{"formula": "β-Ga2O3", "case": "N at an interstitial site, charge +2, C1 symmetry, local vibrational mode: the 2nd highest of 2", "xc": "RPBE at r2SCAN's lattice", "remark": "its lab check passed, but had no case like this", "ω_harm [1/cm]": 852}
{"formula": "the aqueous cleavage of the Si-F bond of Si(SiH3)3-F (a cluster model of silicon after a halogen's etch) by water", "case": "6 further explicit waters, in pure water, associative path", "xc": "LC-ωPBE-D3(BJ)/SMD//B3LYP-D4", "remark": "this method missed its lab check", "ΔG(separated reactants → reactant complex) at 25 °C [kJ/mol]": 19.4, "G_rel of the intermediate (adduct, 25 °C, separated reactants as reference) [kJ/mol]": 23.6, "Gibbs free energy of TS2 (Si–F bond cleavage with H transfer) relative to the separated reactants at 25 °C [kJ/mol]": 60.5, "relative free energy of the product complex (PC) at 25 °C, with the sum of the isolated reactants set to zero [kJ/mol]": 18.1}
{"formula": "the aqueous half-reaction [VO2Cl(OH)]⁻ + H2O + e⁻ ⇌ [VOCl(OH)3]²⁻", "xc": "ωB97M-V/C-PCM//B3LYP-D4 with no outer waters and a literature proton hydration energy", "remark": "the same calculation in ωB97M-V/SMD missed its lab check", "standard electrode potential vs SHE [V]": -0.18}
{"formula": "Al2O3 (amorphous, 7.2 surface OH per nm²)", "case": "C atom (bonded to 2 O and C) of intact adsorbed tBuCOOH, coverage 0.90 per nm²", "xc": "r2SCAN on r2SCAN+rVV10 geometries", "remark": "one small patch, and a learned potential made the glass; the surface is metastable, as it has a lower form; less sure, as electrons probably drifted into a level that the hole pulls down", "Bader atomic charge q(C) in the core-hole final state, hole charge counted [e]": 0.48, "screening electrons gained by the adsorbate with the core hole (Bader count, which overstates charge transfer)": 0.19}
{"formula": "Ge (Fd-3m) with Te on 3.12% of the Ge sites (1.4×10²¹ cm⁻³)", "case": "periodic array of neutral dopants, at the undoped r2SCAN lattice, no spin-orbit coupling, conduction band edge taken at L", "xc": "HSE06 on r2SCAN geometries", "remark": "this method missed its lab check; the sampled k-points may miss some valleys", "Fermi level position above the VBM [eV]": 1.276, "shift of the absorption edge to higher energy [eV]": 0.639, "m*_opt (electrons) [m_e]": 0.239, "bare plasma energy [eV]": 3.97}
{"formula": "Ru at the Σ9 (221)[1-10] symmetric tilt grain boundary in bcc Mo", "case": "substituting for Mo, 1.12 solute atoms per nm²", "xc": "r2SCAN + Landauer transport", "remark": "this method missed its lab check on pure metals' clean boundaries; may not be converged", "solute contribution to the specific grain boundary resistance [fΩ m²]": -0.003, "specific resistance [fΩ m²]": 0.891, "mean electron reflectance [%]": 51.6, "Landauer conductance per unit cross-sectional area [×10¹⁵ S/m²]": 0.5790}
{"formula": "Ta(CH3)(NH3)Cl2 adsorbate on an ε-TaN(10-11) slab with N termination", "xc": "rev-vdW-DF2", "remark": "some starts fell apart, so it may be short-lived", "net QTAIM charge on the adsorbate [e]": 0.09, "work function shift on adsorption at 1 adsorbate per 1.12 nm² [eV]": -0.78, "highest harmonic vibrational frequency of the adsorbate [1/cm]": 3441}
{"formula": "gaseous CH2CHCCH", "case": "10 Pa in 100 Pa of N2", "xc": "unimolecular rate theory on CCSD(T)//PBE0-D3(BJ)", "remark": "the same calculation in ωB97M-V missed its lab check on main-group rates; faster routes may be missing", "log10 of the upper-bound overall first-order rate of one-step unimolecular decomposition in s⁻¹ at 100 °C": -42.2, "log10 of the upper-bound overall first-order rate of one-step unimolecular decomposition in s⁻¹ at 200 °C": -29.6, "log10 of the upper-bound overall first-order rate of one-step unimolecular decomposition in s⁻¹ at 300 °C": -21.5, "log10 of the upper-bound overall first-order rate of one-step unimolecular decomposition in s⁻¹ at 400 °C": -15.7}
{"formula": "dissociation of gas-phase HCNH⁺ into HCN⁺ and H", "case": "parent molecule: iminomethyl radical", "xc": "ωB97M-V//ωB97X-D3(BJ)", "remark": "not checked against measurements", "reaction energy for dissociation at 0 K [eV]": 7.13}
{"formula": "perovskite-type NaTaO3", "case": "(001) film at +1% biaxial strain, space group P21/m, pseudocubic axes a ≤ b", "xc": "GGA-PBEsol", "remark": "the same calculation in PBEsol on the r2SCAN+rVV10 structure missed its lab check", "electronic dielectric constant along a": 5.29, "high-frequency dielectric constant along b": 5.29, "ε∞ along c": 5.25}
{"formula": "amorphous 1:1:4 indium-gallium-zinc oxide", "case": "O atom (bonded to 3 Zn; 3.73 Å from the defect) at an O vacancy holding one H (charge -1; as H on metal; the missing O was bonded to 4 Zn; nearest metals Zn at 1.1 Å, Zn at 1.6 Å, Zn at 2.2 Å, Zn at 3.2 Å and Zn at 3.3 Å)", "xc": "LAK on r2SCAN geometries", "remark": "such values missed their lab check; a learned potential made the glass; metals trap two of the electrons, and in HSE06 such forms are almost never as stable as charge +1; includes a lasting rearrangement of the glass", "electric quadrupole coupling constant C_Q of the O-17 nucleus [MHz]": 3.94}
{"formula": "gas-phase dissociation AsH2(NEtMe) → AsH2 + NEtMe", "xc": "ωB97M-V//ωB97X-D3(BJ)", "remark": "not checked against measurements", "dissociation energy at 0 K [eV]": 2.20}
{"formula": "amorphous SiO2 with 4.1 OH per nm²", "case": "reaction MoF6 → MoF5* + F* at a full inhibitor layer of acetic acid (bound by AcOH + OH* → C2H3O2* + H2O; 3.4 per nm²), 1.45 nm² cell", "xc": "r2SCAN+rVV10", "remark": "not checked against measurements; an unconfirmed saddle; one patch of a glass that a learned potential made; the slab has a lower form", "ETS − E(separated reactants) [eV]": 0.88, "reaction barrier from the adsorbed state [eV]": 1.41}
{"formula": "gaseous HfF3(NCMe)", "case": "name: (acetonitrile)trifluorohafnium", "xc": "ωB97M-V//ωB97X-D3(BJ)", "remark": "not checked against measurements", "adiabatic electron affinity Eea [eV]": 1.19}
{"formula": "Pca21-phase HfO2 doped with 6.25% Y and 3.12% Ti (cation-site basis) and containing 1.56% compensating O vacancies (O-site basis)", "case": "stress-free, one quasi-random Hf29Y2TiO63 cell", "xc": "r²SCAN", "mean static dielectric constant at fixed strain": 22.9, "long-axis (a) static dielectric constant, strain-clamped": 19.6, "static relative permittivity εr along the b axis at constant strain": 23.9, "clamped static relative permittivity along the polar axis c": 25.2}
{"formula": "the gas-phase dissociation MnMe(CO)2⁺ → Mn(CO)2 + CH3⁺", "xc": "ωB97M-V//ωB97X-D3(BJ)", "remark": "not checked against measurements", "reaction energy for dissociation at 0 K [eV]": 5.79}